formula  space group  system  functional  remark  energy of the highest saddle above the substitutional guest [eV]
tantalum  P42/mnm  diffusion of interstitial Si  PBEsol on r²SCAN geometries  the same calculation in r2SCAN missed its lab check  3.74